Simulation summary

Calculations on AgLuLa2 (I4/mmm, No. 139) with OFR2 yield a density of electronic states g(E) within roughly 0.2 eV on either side of the Fermi level of 1.109 states/eV per atom. With DFT (r2SCAN), we obtain for SnNiRe (F-43m, No. 216) a magnetic moment of 0.95 μB/atom. Calculations on double perovskite Ba2NiMoO6 (Fm-3m) with DFT (PBEsol) yield a strong optical absorption onset E_onset at 10 μm⁻¹ of 2.004 eV, a R(589 nm) of 33.06 %, an index of refraction at 589 nm of 3.429, a k (589 nm) of 0.934, an index of refraction at 193 nm of 2.033 and a k (193 nm) of 0.544. With AK13, we obtain for Zn2Cd3MgSe6 (Cm, No. 8) (-1% biaxial strain parallel to (001)) a direction-averaged hole mass mh (harmonic mean) of 0.591 mₑ. With r²SCAN0, we obtain for ZrTi3Pt4In2Sb2 (C2) a calculated minimum direct band gap of 2.059 eV. Calculations on Ta4BaO6 (P4/mmm, No. 123) with SevenNet-0 (machine-learned potential) yield a shear modulus (VRH average) of 70.25 GPa, an aggregate Young's modulus Y (VRH) of 181.8 GPa, a single-crystal elastic constant C11 of 289.9 GPa, a single-crystal elastic constant C12 of 106.4 GPa, a single-crystal elastic constant C13 of 87.72 GPa and a single-crystal elastic constant C33 of 203.7 GPa. Calculations on Cu3NO3Se (R3c, No. 161) with MACE-MPA-0 (machine-learned potential) yield a ΔHf of -0.18 eV atom⁻¹. Calculations on MoW2Se4Te2 (P3m1, No. 156) (-0.75% biaxial strain parallel to (0001)) with rev-vdW-DF2 yield a me* of 0.48 mₑ.